Simulation summary

r²SCAN gives the copper aluminum selenide Cu2AlSe3 (Cc) a density of 5.10 g/cc, a formation energy ΔEcp relative to the most competing phases of -3 meV/atom, an atomisation energy per atom of 3.73 eV/atom and an electronic DOS g(EF) of 0.52 per eV per atom.
r²SCAN predicts that a neutral N vacancy in Sc3GeN2 (P63/mmc) (N-rich) has a defect formation enthalpy ΔHf of 5.0 eV.
r²SCAN predicts that the (0 1 1) surface plane of Mg2Cu intermetallic (Fddd) has a surface energy per unit area of 1.0 J m-2.
r²SCAN gives the (0 0 1) surface plane of Hf2Co3Ni4 intermetallic (C2/m) an energy of oxygen adsorption with the regularized-restored SCAN (r²SCAN) functional of -1.415 eV.
r²SCAN gives WReB (Fmmm) a cell volume per atom of 12 Å3/atom.
r²SCAN predicts that TmPd6Bi intermetallic (Fm-3m) (remark: with spin-orbit coupling) has a formation energy ΔEcp relative to the most competing phases of 32 meV/atom.
rev-vdW-DF2 predicts that a (0001)-oriented Ga2As2Te5 surface (P-3m1) has a work function Φ of 4.8 eV.
TASK gives the zinc scandium oxide Zn2Sc2O5 (R3m) a calculated min. direct gap minus Eg (TASK mGGA) of 0.38 eV.
r2SCAN+rVV10 gives Y2FeCrO6 (P21/c) an elongation of the Wulff shape of 1.02, a particle flatness (Wulff model) of 1.02, a Wulff area fraction of the main facet family of 32 %, a weighted surface energy γ̄ (Wulff shape) of 1.758 J m-2, a formation energy at a particle size of 5 nm of -2.913 eV/atom and an ECS sphericity of 0.92.
r2SCAN+rVV10 gives the neutral oxygen vacancy in Pb3GeO5 (P2_1) a change in total supercell magnetisation on introducing a vacancy of 0.00 Bohr magnetons.
r²SCAN gives orthorhombic perovskite SrNbO3 an elongation of the Wulff shape of 1, a particle flatness (Wulff model) of 1.043, a Wulff area fraction of the main facet family of 16 %, a weighted surface energy γ̄ (Wulff shape) of 1.42 J m-2, a formation energy at a particle size of 5 nm of -2.951 eV/atom and an ECS sphericity of 0.96.
HSE06 gives the rubidium yttrium zinc telluride RbYZnTe3 (Cmcm) a net magnetic moment μ of 0.0 μB/atom.